DFT results

crystal	space group	functional	result
C15 NbCr₂	Fd3̄m	r2SCAN	net moment 0.00 μB/atom
Ba9SrTi10O30	P4	revPBE+D3	energy of formation -3.10 eV/atom